DFT (PBEsol) gives orthorhombic Hf2ZrAl (Pmm2, orthorhombic) ((010)-plane biaxial strain: +1.6%, cell clamped out of plane) an electronic density of states near the Fermi level (within about 0.2 eV) of 0.898 states/eV per atom, a mean Fermi velocity ⟨v_F⟩ of 2.640 10⁵ m/s, a strain energy of 6.987 meV/atom and a mean biaxial stress (tension positive) of 3.611 GPa.

rev-vdW-DF2 predicts that trigonal PbSiCSn (P3m1, trigonal) has an electronic density of states near the Fermi level (within about 0.2 eV) of 0.310 states/eV per atom.

DFT (PBE) gives NbMo2 (P-3m1) an electronic density of states near the Fermi level (within about 0.2 eV) of 0.558 states/eV per atom.

DFT-LDA gives monoclinic SrNb2C2 (P2/m, monoclinic) ((010) plane strained biaxially by -1%) an electronic density of states near the Fermi level (within about 0.2 eV) of 0.488 states/eV per atom.

r2SCAN meta-GGA predicts that bcc niobium has an electronic density of states near the Fermi level (within about 0.2 eV) of 1.451 states/eV per atom and a mean Fermi velocity ⟨v_F⟩ of 5.857 10⁵ m/s.

r2SCAN+rVV10 gives monoclinic Pb2Ge2Se3Te3 (Cm, monoclinic) an electronic density of states near the Fermi level (within about 0.2 eV) of 0.525 states/eV per atom.

DFT-LDA gives monoclinic HfTiV2Si4 (Pm, monoclinic) an electronic density of states near the Fermi level (within about 0.2 eV) of 0.647 states/eV per atom.

DFT (PBEsol) gives monoclinic Ti2NbVN4 (C2/m, monoclinic) ((001) plane strained biaxially by +1.2%) an electronic density of states near the Fermi level (within about 0.2 eV) of 0.470 states/eV per atom, a strain energy of 5.015 meV/atom and a mean biaxial stress (tension positive) of 7.187 GPa.

DFT-LDA predicts that tetragonal V3PdCu3Mg (P4mm, tetragonal) ((001) plane strained biaxially by -1.2%) (remark: doubtful: the average over energy may be far from the value at the Fermi level itself, and can even change the other way) has an electronic density of states near the Fermi level (within about 0.2 eV) of 0.622 states/eV per atom.

r2SCAN meta-GGA gives orthorhombic TaCrN2 (Pmm2, orthorhombic) an electronic density of states near the Fermi level (within about 0.2 eV) of 0.456 states/eV per atom and a mean Fermi velocity ⟨v_F⟩ of 2.604 10⁵ m/s.

BLYP gives a sheet of Mo2ReS6 an electronic density of states near the Fermi level (within about 0.2 eV) of 0.431 states/eV per atom.

PBE+D3(BJ) gives TaReS2Se2 (P3m1) an electronic density of states near the Fermi level (within about 0.2 eV) of 0.697 states/eV per atom, a spin polarisation of the electronic states near the Fermi level of 11.70 % and a maximum local spin moment of 0.347 Bohr magnetons.

DFT-LDA predicts that a sheet of SnSTe has an electronic density of states near the Fermi level (within about 0.2 eV) of 0.402 states/eV per atom.

DFT-LDA gives rhombohedral In3Te4 (R-3m, rhombohedral) ((0001) plane strained biaxially by +0.8%) an electronic density of states near the Fermi level (within about 0.2 eV) of 0.260 states/eV per atom, a strain energy of 1.035 meV/atom and a mean biaxial stress (tension positive) of 0.631 GPa.

r2SCAN meta-GGA predicts that hexagonal LuAsSe2Te2 (P-6m2, hexagonal) has an electronic density of states near the Fermi level (within about 0.2 eV) of 0.719 states/eV per atom.

BLYP predicts that a sheet of tantalum disulfide (strained +0.8% along both in-plane axes) has an electronic density of states near the Fermi level (within about 0.2 eV) of 0.642 states/eV per atom, a strain energy of 1.576 meV/atom and an average in-plane stress (tensile positive) of 0.801 N/m.

WC predicts that orthorhombic NbWMo2 (Cmm2, orthorhombic) has an electronic density of states near the Fermi level (within about 0.2 eV) of 0.483 states/eV per atom and a mean Fermi velocity ⟨v_F⟩ of 6.872 10⁵ m/s.

DFT (PBE) gives rhombohedral BaAu4Sb2 (R-3m, rhombohedral) (at the lattice parameters of BaAu4As2) an electronic density of states near the Fermi level (within about 0.2 eV) of 0.272 states/eV per atom.

DFT (PBEsol) predicts that rhombohedral ZnRhP2 (R3m, rhombohedral) has an electronic density of states near the Fermi level (within about 0.2 eV) of 0.429 states/eV per atom and a mean Fermi velocity ⟨v_F⟩ of 6.065 10⁵ m/s.

RPBE gives AuCuSn2 (Pnnm) (-2% uniaxial strain along [010]) an electronic density of states near the Fermi level (within about 0.2 eV) of 0.311 states/eV per atom.

DFT-LDA gives monoclinic TiNb2TaC4 (P2/m, monoclinic) ((100)-plane biaxial strain: +2.4%, cell clamped out of plane) an electronic density of states near the Fermi level (within about 0.2 eV) of 0.366 states/eV per atom.

DFT (PBEsol) predicts that trigonal TaNb3Mo2 (P-3m1, trigonal) has an electronic density of states near the Fermi level (within about 0.2 eV) of 0.849 states/eV per atom.

DFT (PBEsol) gives AgCu5Sb2 (Amm2) (remark: doubtful: it relaxed to a cell whose proportions differ from the given one's by over 8%) an electronic density of states near the Fermi level (within about 0.2 eV) of 0.251 states/eV per atom.

DFT (PBE) predicts that tetragonal Ba2ZrNbO6 (P4/mmm, tetragonal) has an electronic density of states near the Fermi level (within about 0.2 eV) of 0.264 states/eV per atom.